First-principles data

60 nm of Ge with 1×10²⁰ cm⁻³ As on 1×10¹⁷ cm⁻³ Ga, after 0.012 s at 830 °C; VASP (r2SCAN) with the Fermi model; surface active concentration C_act 3.68 10¹⁹ cm⁻³
junction in Si obtained by diffusing P from a 20 nm surface layer at 1×10²¹ cm⁻³ into a substrate with 1×10¹⁸ cm⁻³ B for 0.0054 s at 1250 °C with 0.6 times as many interstitials; r2SCAN solubility by mass action in a pair-diffusion simulation; surface active concentration C_act 32.6 10¹⁹ cm⁻³
60 nm of Ge with 4×10²⁰ cm⁻³ Ga on 1×10¹⁷ cm⁻³ P, after 0.03 s at 800 °C; r2SCAN solubilities by mass action, with pair-diffusion equations; surface active concentration C_act 39.8 10¹⁹ cm⁻³
Si:As (22 nm, 6×10²⁰ cm⁻³) on Si:B (3×10¹⁸ cm⁻³) annealed for 0.04 s at 1250 °C with 0.5× interstitials; r2SCAN solubility by mass action in a pair-diffusion simulation; surface active concentration C_act 17.4 10¹⁹ cm⁻³
35 nm of silicon doped with phosphorus to 1×10²¹ cm⁻³ over a background indium concentration of 1×10¹⁸ cm⁻³ following a 0.001 s anneal at 1250 °C; r2SCAN solubility by mass action in a pair-diffusion simulation; surface active concentration C_act 33.8 10¹⁹ cm⁻³